Calculated properties

1. the gas-phase dissociative electron attachment e⁻ + SO2F → SOF⁻ + O: CCSD(T)//ωB97X-D3(BJ) (remark: not checked against measurements) thermochemical threshold E_th(0 K) 2.26 eV
2. MoCl5 adsorbed on TiN(111), with a full layer of O in the places of the next N, and H on one O in three, coverage 1.08 per nm², intact: vdW-DF2 (remark: not checked against measurements; an idealized termination; a bond of the surface opens) E_ads (negative for stable adsorption) -2.48 eV
3. the reaction Sc(C2H4)I2* → ScI2* + C2H4* on Al/Sc-terminated Al3Sc(111): harmonic transition-state theory on rev-vdW-DF2 (remark: this method missed its lab check on barriers) log₁₀ of the forward rate constant k_f (s⁻¹) at 200 °C 8.5, log₁₀ of the forward rate constant k_f (s⁻¹) at 300 °C 9.5, log₁₀ of the forward rate constant k_f (s⁻¹) at 400 °C 10.3, log10 of the site-normalized backward rate constant in s⁻¹ at unit coverages, 300 °C 10.4
4. gaseous Zn(nBu), name: butylzinc: CCSD(T)//ωB97X-D3(BJ) (remark: not checked against measurements) IP_vert 6.92 eV, IP_ad 6.71 eV, EA (vertical) 0.76 eV, EA_ad 0.84 eV, vertical detachment energy of the anion 0.93 eV
5. uncovered (111) face of rhodium, reacted Br2 (split into 2 × Br (on Rh)), adsorbate coverage of 1.01 per nm²: r2SCAN on r2SCAN+rVV10 geometries (remark: other products may be lower) electron work function (EWF) with adsorbate 4.94 eV
6. wurtzite GaN co-doped with Zn (16.7% of cation sites) and Si (16.7% of cation sites), zero pressure, one Ga32Zn8Si8N48 SQS: r2SCAN+rVV10 (remark: not checked against measurements) ε_11^S (static, ⊥ c) 9.94, ε_zz (static, z ∥ c) at constant strain 10.88
7. a rearranged form of amorphous InGaZnO4 with OH, after adsorbing 0.9 HCl per nm², 1.16 nm² cell: RPBE//r2SCAN+rVV10 (remark: a rebuilt layer, which a real surface needn't reach; one patch of a glass that a learned potential made) shift of the vacuum level from the unmodified surface, relative to the potential deep in the slab 0.46 eV
8. TlCa3N (Pm-3m), r2SCAN-relaxed structure: PBEsol + Boltzmann transport with a constant relaxation time (remark: the same calculation in r2SCAN missed its lab check on Hall coefficients for a constant mean free path; the mean Hall coefficient's sign depends on the scattering that is assumed) ordinary Hall effect (OHE) coefficient at 295 K (weak field, negative for electrons) 3.66 ×10⁻¹⁰ m³/C
9. gas-phase reaction e + TaS2 → TaS + S⁺ + 2e: CCSD(T)//ωB97X-D3(BJ) (remark: not checked against measurements; a ground state's spin is unsure) thermochemical threshold E_th(0 K) 15.39 eV
10. gaseous NMe2, name: dimethylaminyl radical: ωB97M-V//ωB97X-D3(BJ) (remark: a ground state's spin is unsure; spin-contaminated; the ion is taken intact, though it has a lower isomer) cation relaxation energy (E_relaxed − E_neutral geometry) -0.56 eV
11. calcium–mercury neutral-atom pair in isolation, energies in the center-of-mass system, classical scattering by the repulsive branch of the lowest state identified: scalar-relativistic ωB97M-V (remark: not checked against measurements) transport cross-section σ_tr at E = 100 eV 4.68 Å², transport cross-section σ_tr at E = 300 eV 2.86 Å², transport cross-section σ_tr at E = 1000 eV 1.57 Å², transport cross-section σ_tr at E = 3000 eV 0.823 Å²
12. ferroelectric Pca2_1 Hf0.5Zr0.5O2(001) film sandwiched between W(110) electrodes under short-circuit conditions, 6 cation planes thick, ordered alloy, bcc W strained to fit the film, abrupt single-domain model, polarization counted from cubic fluorite, at the interface that the polarization points away from: r2SCAN+rVV10 (remark: not checked against measurements) O(film)–W(electrode) contacts per unit interface area 18.9 per nm², smallest interatomic separation between film-side O and electrode-side W 2.06 Å, mean contact distance between the film's oxygen and the electrode's tungsten atoms 2.17 Å, Zr(film)–W(electrode) contacts per unit interface area 13.9 per nm², smallest interatomic separation between film-side Zr and electrode-side W 2.95 Å, mean contact distance between the film's zirconium and the electrode's tungsten atoms 3.42 Å
13. ZrO2 in the tetragonal P42/nmc structure with Ca replacing 9.38% of the cations, charge-balanced by vacancies on 4.69% of the O sites, zero pressure, one Zr29Ca3O61 SQS: r2SCAN+rVV10 average Born effective charge of Ca 2.51 e, average Born effective charge of Zr 5.37 e, average Born effective charge of O -2.68 e
14. β-silicon nitride, hafnium substituting for silicon: DD-RSH-CAM (remark: this charge state isn't settled) r_min(Hf–N), charge state q = -2 2.00 Å, hafnium displacement from the lattice site in the -2 charge state 0.31 Å, r_min(Hf–N), charge state q = -4 1.92 Å, hafnium displacement from the lattice site in the -4 charge state 0.58 Å
15. the reaction Al(iPr-amd)I* → Al(iPr-amd)* + I* on Al/Co-terminated CoAl(110), iPr-amd: N,N'-diisopropylacetamidinate: optB88-vdW//rev-vdW-DF2 (remark: this method puts whole depositions too far uphill; a bond is so stretched that an adsorbate may be little more than its pieces) reaction energy at infinite separation of the adsorbed species 0.00 eV
16. uncovered (111) face of iridium, surface Ir atom (bonded to H and 9 Ir; 0.1 Å above the adsorbate-free surface's top heavy atom) beside reacted HCl (split into Cl (on Ir) and H (on Ir)), adsorbate coverage of 0.98 per nm²: PBEsol ΔSCF on r2SCAN+rVV10 geometries (remark: other products may be lower) E_B(Ir 4f7/2) (E_F = 0, calibrated to one experimental line) 60.54 eV, E_B(Ir 4f7/2) − E_B(substrate Ir 4f7/2) -0.27 eV